amorphous In-Ga-O with In:Ga = 1:1, Ga atom (bonded to 5 O at 1.89 to 2.19 Å), defect-free, quenched sample 8
functional: LAK on r²SCAN geometries
remark: such values missed their lab check; a learned potential made the glass
gallium-71 quadrupolar coupling C_Q: -20.4 MHz

LiF (100) surface, reaction Li* + en(g) → Li(en)* (en = ethylenediamine) at a top Li atom (originally bonded to 5 F), 1.18 nm² cell
functional: r²SCAN+rVV10
remark: not checked against measurements
reaction energy of the ligand's uptake: -0.75 eV

amorphous HfO2 with 6.7 OH per nm², reaction O-TiCl3* + H2O → O-TiCl2(OH)* + HCl (co-reactant's ligand exchange; following O-H* + TiCl4 → O-TiCl3* + HCl; the grafted Ti is bonded to one O and one OH of the surface), 1.19 nm² cell
functional: RPBE//r²SCAN+rVV10
remark: r2SCAN+rVV10 missed its lab check on barriers; one patch of a glass that a learned potential made
activation energy from the adsorbed state: 0.40 eV
ΔE‡ relative to separated reactants: 0.21 eV
backward activation energy from the adsorbed product complex: 0.22 eV
effective activation barrier E_eff (maximum height of any state above any preceding state, desorption included): 0.40 eV

zinc-blende boron arsenide, Cu incorporated on the B sublattice, in its lowest form at each charge
functional: HSE06
remark: it may have changed its form; not checked against measurements
thermodynamic transition level (-1/-2) relative to the valence band maximum, uniaxial stress along [110] giving -1% strain, energetically preferred orientation: 0.999 eV

LaCl3 (10-10) surface, reaction LaH* + Cl* + H2(g) → LaH2* + HCl(g) at a top La atom (originally bonded to 8 Cl), 1.96 nm² cell
functional: HSE06-D3(BJ)//r²SCAN+rVV10
remark: not checked against measurements
reaction energy of the ligand's uptake: 2.24 eV

Rh in Fm-3m, solute Co on the (111) surface, unreconstructed, with the B step (close-packed, with a triangular microfacet), on the vicinal (332) surface with terraces 12.3 Å wide, one Co per 8.0 Å of step, with Co in place of a top-layer Rh atom at the step's foot
functional: LDA on rescaled PBEsol geometries
magnetic moment on the Co atom: 1.3 μ_B

C-type yttrium oxide, Pd hopping between interstitial positions, path: the lowest for long-range travel, charge 0
functional: r2SCAN
remark: a rival form or path lies close; it may have changed its form; not checked against measurements
migration energy at +2% biaxial strain in the (001) plane for the most favorable orientation: 0.408 eV

reduced-density amorphous InGaZnO4 (ρ = 5.24 g cm⁻³), Zn atom (neighbours O at 1.87 and 1.91 Å; nearest metal In at 2.91 Å; 1.84 Å from the defect) at an O vacancy with one H 3.8 Å away (charge 0; as H on metal; the missing O was bonded to 1 In and 2 Zn; the metals nearest to the vacant site are Zn at 1.8 Å, In at 1.9 Å, Zn at 2.1 Å, Zn at 2.5 Å and Zn at 3.2 Å)
functional: HSE06 on r²SCAN geometries
remark: not checked against measurements; a learned potential made the glass; the isotropic part lacks core polarization; this form is never the stable one in HSE06
⁶⁷Zn Fermi contact coupling constant: 204 MHz
smallest-magnitude principal value of the ⁶⁷Zn hyperfine tensor: 194 MHz
⁶⁷Zn hyperfine coupling Ayy (intermediate-magnitude principal value): 199 MHz
principal ⁶⁷Zn hyperfine coupling constant of largest magnitude: 220 MHz

amorphous In-Ga-Zn oxide (In:Ga:Zn = 2:1:3), In atom (bonded to 6 O; 3.97 Å from the defect) at an O vacancy (charge +2; the missing O was bonded to 2 In and 1 Zn; nearest metals Zn at 2.4 Å, Zn at 2.6 Å, In at 2.7 Å, In at 3.0 Å and In at 3.1 Å)
functional: LAK on r²SCAN geometries
remark: such values missed their lab check, which had only other elements; a learned potential made the glass
¹¹⁵In C_Q: 189 MHz

monoclinic ordered Ga0.125Al0.875N in Cm, monoclinic, Au incorporated on the Al sublattice, an ordered alloy, on the 2a site with 4 N neighbours at a mean 1.90 Å
functional: DD-RSH-CAM
remark: a charge may not be stable; a further charge may be stable
most positive stable charge state: 4 e

Co in P63/mmc, interstitial He at the prismatic ⟨a⟩ edge dislocation, Burgers vector 1/3⟨11-20⟩, line along [0001], glide plane (1-100), one defect per 8.2 Å of line
functional: RPBE
remark: an electronic state is unsure
Löwdin partial charge of He in bulk material: 0.12 e

α-cristobalite SiO2(101) with 4.9 single silanols per nm², band of the O-H stretch of weakly hydrogen-bonded OH bonded to Si (one mode per cell) at the reacting site before the step O-MoCl4* + H2S → O-MoCl3(SH)* + HCl (earlier: MoCl5 binds at O-H and loses Cl as HCl), 1.6 nm² cell
functional: r²SCAN+rVV10
remark: such values missed their lab check in r2SCAN+rVV10
harmonic frequency: 3695 1/cm
harmonic wavenumber with deuterium substituted for hydrogen: 2691 1/cm

non-crystalline In–Ga–Zn oxide with [In]:[Ga]:[Zn] = 2:1:1, O atom (bonded to 2 In and 1 Ga; 3.76 Å from the defect) at interstitial H (charge -1; as H on metal; nearest metals In at 1.8 Å, Ga at 1.9 Å, Ga at 2.7 Å, Ga at 3.2 Å and In at 3.2 Å)
functional: r2SCAN
remark: such values missed their lab check; a learned potential made the glass; the structure isn't a minimum in HSE06; usually not the lowest form at this charge; includes a lasting rearrangement of the glass
¹⁷O QCC (C_Q): 4.46 MHz
ηQ: 0.75

Rh in place of one Al atom 5.5 Å below the Al-terminated γ-TiAl(110) surface, indices of the four-atom cell
functional: rev-vdW-DF2
remark: this method missed its lab check on pure metals
E_sub (Rh replacing Al, solid Rh and Al as references): -0.59 eV

beta-gallium oxide in C2/m, monoclinic, Hf incorporated on the Ga sublattice complexed with Li incorporated on the Ga sublattice, charge +1, spin 1, on the Ga site with 4 O at a mean 1.84 Å and the Ga site with 6 O at a mean 2.00 Å, about C1 symmetry, nucleus: Ga with 6 O at 1.92 to 2.09 Å, 2.02 Å from the atom with the most spin
functional: HSE06
remark: the isotropic part lacks core polarization
smallest-magnitude principal value of the ⁶⁹Ga hyperfine tensor: -31.6 MHz
gallium-69 hyperfine parameter along the principal axis of second-strongest coupling: -31.7 MHz
gallium-69 hyperfine parameter along the principal axis of strongest coupling: -32.6 MHz

AlI3 adsorbed on the Al/Cu-terminated (101) surface of θ-CuAl2
functional: rev-vdW-DF2
remark: this method missed its lab check
ΔE_ads (negative for stable adsorption): -1.94 eV
formation energy relative to Al(s), HI(g) and H2(g): -4.66 eV

gaseous HfCl(OMe)3, name: chlorotrimethoxohafnium
functional: binary-encounter-Bethe (BEB) theory on G0W0 levels//ωB97X-D3(BJ)
remark: not checked against measurements
maximum of the total ionization cross section σ_ion(E) for electron collisions: 22.3 Å²
energy of the electron-impact ionisation cross-section maximum: 79 eV

[TeO(C2HO4)2(OH)3]⁻(aq), octahedral, singlet, ligand bound by 2 carboxyl O, protonated at carboxyl O ×2; ligand, in any protonation state: oxalate
functional: ωB97M-V/SMD//B3LYP-D4 with no outer waters
HOMO energy level (E_HOMO): -10.595 eV
LUMO energy (may be a diffuse state): -0.803 eV
continuum solvation free energy ΔG_solv: -280.1 kJ/mol
dipole moment in the center-of-mass frame: 9.68 D

monoclinic zirconia in P21/c, monoclinic, N incorporated on the O sublattice complexed with Ti incorporated on the Zr sublattice, in its lowest form at each charge
functional: HSE06
remark: the supercell may bias an open shell's anisotropy; its two charges lie on unlike sites or axes; a charge isn't stable at this strain; not checked against measurements
(+2/-1) charge transition level above the VBM at +1.5% hydrostatic volume change: 2.039 eV
CTL (+2/-1) referenced to the valence band edge, +2% in-plane biaxial strain on (001): 2.010 eV

bilayer of GaSe-type Ga2SSe (S-Ga-Ga-Se from the bottom) on GaS in AbbA CbbC stacking, sites lettered from the bottom, anions in capitals, strained to a common lattice
functional: optB86b-vdW
remark: not checked against measurements; sensitive to the choice of valence shells
energy relative to AbbA BaaB stacking: -1.96 meV per unit cell
perpendicular distance between facing atomic planes of neighbouring layers: 3.087 angstrom

amorphous Ga-Zn oxide (Ga:Zn = 5:1), O atom (bonded to 3 Ga and 1 Zn; 3.39 Å from the defect) at an O vacancy (charge 0; the missing O was bonded to 3 Ga; nearest metals Ga at 1.6 Å, Ga at 1.7 Å, Ga at 2.1 Å, Zn at 2.8 Å and Ga at 3.0 Å)
functional: HSE06 on r²SCAN geometries
remark: such values missed their lab check; a learned potential made the glass
¹⁷O QCC (C_Q): 2.96 MHz

the gas-phase abstraction SiCl(CH3)3 + SiCl3 → Si(CH3)3 + SiCl4
functional: PW6B95-D3(BJ)//ωB97X-D3(BJ)
remark: the same calculation in ωB97M-V missed its lab check on activation energies
H(TS) − H(separated reactants) at 298 K on the doublet (S = 1/2) surface: 78.6 kJ/mol

the aqueous reaction CH3C(O)OOH + H16GeOSi9 (SMILES O[Si]12[SiH2][SiH]3[SiH2][SiH]([SiH2][SiH]([SiH2]3)[GeH2]1)[SiH2]2) → CH3COOH + H16GeO2Si9 (SMILES O[Si]12[O][GeH2][SiH]3[SiH2][SiH]([SiH2][SiH]([SiH2]3)[SiH2]1)[SiH2]2), undissociated molecules at 1 mol/L in pure water, no explicit solvent
functional: ωB97M-V/C-PCM//B3LYP-D4
remark: checked against only a few measurements
reaction Gibbs energy ΔrG at 25 °C: -426.2 kJ/mol

ZnTe (F-43m) with N on 6.25% of the Te sites (1.1×10²¹ cm⁻³), periodic array of neutral dopants, at the undoped r2SCAN+rVV10 lattice, no spin-orbit coupling
functional: r2SCAN
remark: not checked against measurements
change in energy on doping of the lowest level arising from the conduction band edge splitting: -0.593 eV
lowest-sublevel spectral weight of the split conduction band minimum (CBM): 74 %
shift with doping of the next-to-lowest level of the split conduction band minimum (CBM): 0.960 eV
spectral weight of the second-lowest sublevel of the split CBM: 15 %
ΔE on doping (3rd-lowest sublevel of the split CB edge): 1.321 eV
spectral weight of the third-lowest level of the split bottom of the conduction band: 8 %

monoclinic (P21/c) HfO2 with Lu on 6.25% of the cation sites and compensating vacancies on 1.56% of the O sites, clamped to the polar phase's (111) plane at 0% biaxial strain, in its own lowest orientation, one quasi-random Hf30Lu2O63 cell
functional: HSE06 on r²SCAN+rVV10 geometries
remark: not checked against measurements; the monoclinic phase is strongly distorted
ΔE vs. polar Pca21 film: 15.0 meV per formula unit

α-Al2O3 (surface orientation (1-102), no adsorbates), ordered monolayer of the sulfonic acid C8H18O3S (R-SO3H → RSO3* + H*, R = octyl, H* on a surface anion)
functional: optB88-vdW on rev-vdW-DF2 geometries
remark: not checked against measurements; a small difference, which magnifies errors
grafting energy per additional molecule between grafting densities of 2.74 and 4.11 nm⁻² (negative = favourable): -4.7 eV

hydroxylated anatase TiO2(001), with 4.7 terminal OH per nm², N atom (in C6H16N2Ti; bonded to 2 C and Ti; one of 2 alike) of the adsorbed product of the step O-H* + O-Ti(NEtMe)3* → (O)2Ti(NEtMe)2* + HNEtMe (earlier: Ti(NEtMe)4 binds at O-H and loses NEtMe as HNEtMe), coverage 0.78 per nm²
functional: PBEsol ΔSCF on r²SCAN+rVV10 geometries
remark: not checked against measurements; the real surface's full reconstruction is left out; the product may have lower forms
core-level N 1s binding-energy shift (relative to N bonded to 2 C and Ti in gaseous Ti(NEtMe)4): 0.44 eV

acidic Ge–Si hydrolysis (cluster: GeH(OH)2-SiH3, model for: SiGe, etchant: aq. H3O⁺), 3 further explicit waters, etchant at 1 mol/L, dissociative path
functional: LC-ωPBE-D3(BJ)/SMD//B3LYP-D4
remark: this method missed its lab check; probably too high, as the hydronium must stay beside the bond
Gibbs energy change ΔG for forming the prereaction complex from the separated reactants at 25 °C: 27.7 kJ/mol
ΔG(TS1) relative to the separated reactants, Ge-Si bond breaking with H transfer, 25 °C: 216.7 kJ/mol
Gibbs energy of the reaction intermediate referenced to the infinitely separated reactants (after bond scission, with no group in its place, 25 °C): 156.8 kJ/mol
G_rel of the product complex (25 °C, reference: infinitely separated reactants): 9.7 kJ/mol

amorphous In-Ga oxide (In:Ga = 1:5), Ga atom (bonded to 4 O at 1.82 to 1.93 Å), defect-free, quenched sample 5
functional: r²SCAN with semicore states
remark: such values missed their lab check; a learned potential made the glass
gallium-71 quadrupolar coupling C_Q: -21.0 MHz

an O vacancy near the interface of HfSiO4 on Si(001), 2.7 Å into the amorphous HfSiO4 from interface 1, the upper (001) face of Si against HfSiO4, at a site bonded to 2 Hf + 1 Si, Fermi level at the VBM of Si, against O2 molecules
functional: HISS
remark: one site in one model; includes a wider rearrangement of the stack; not checked against measurements
defect formation energy in charge state +1: 6.03 eV

gaseous AsH2(NHtBu), name: (tert-butylamino)arsine
functional: G0W0@ωB97X-D3(BJ)//ωB97X-D3(BJ)
binding energy of occupied level 1, counted from the highest, with levels of like energy grouped: 9.0 eV
binding energy of occupied level 2, counted from the highest, with levels of like energy grouped: 9.7 eV
binding energy of occupied level 3, counted from the highest, with levels of like energy grouped: 11.6 eV
binding energy of occupied level 4, counted from the highest, with levels of like energy grouped: 12.1 eV
binding energy of occupied level 5, counted from the highest, with levels of like energy grouped: 12.7 eV
binding energy of occupied level 6, counted from the highest, with levels of like energy grouped: 12.9 eV

tetragonal tantalum (Ta) in P42/mnm, tetragonal, solute Fe atoms
functional: RPBE on r²SCAN geometries
remark: the same calculation in r2SCAN missed its lab check
equilibrium interstitial diffusion activation energy Q, measured from its lowest-energy site: 2.72 eV